Simulation summary

Crystal  Space group  System  Method  Remark  Electron affinity [eV]  measured
ScNbCo2Sb2  R3m, no. 160  (11-20) face, t_film = 8.3 Å  GGA-PBE  -  4.01  -
ordered Sn0.5Ge0.5SSe  Pm, no. 6  atomically thin sheet, 1-layer slab  r2SCAN+rVV10  doubtful  5.76  -
In2AsSb  Pmn21  (100) surface, 4.5 Å film  GGA-PBE  -  3.74  -
TiSiC2  P3m1, no. 156  (11-20) face, t_film = 4.9 Å  HSEsol  -  3.48  -
BeGeAs2  R3m, no. 160  (11-20) face, t_film = 7.6 Å  PBE+D3(BJ)  -  4.70  -
rutile HfO2  P42/mnm  (001) surface, 4.8 Å film  GGA-PBEsol  -  2.19  HfO2 (phase not stated): electron affinity 2.7 eV
bridgmanite (MgSiO3)  Pnma  (001) surface, 9.5 Å film  HSE06@PBE  -  2.61  -
Mg2Zn4S3Te3  Cm, no. 8  (0 1 0) face, t_film = 6.2 Å  r2SCAN meta-GGA  -  3.18  -
ordered NaCl0.5Br0.5  R-3m, no. 166  (11-20) face, t_film = 15.9 Å  r2SCAN meta-GGA  -  1.60  -
orthorhombic Sr2Si  Pnma  (010) surface, 10.3 Å film  PBE+D3(BJ)  -  1.40  -
InAl2PAs2  I-4m2  (100) surface, 8.1 Å film  revTPSS  -  4.22  -
GaAl5N6  P31m, no. 157  (10-10) face, t_film = 4.7 Å  GGA-PBEsol  -  3.54  -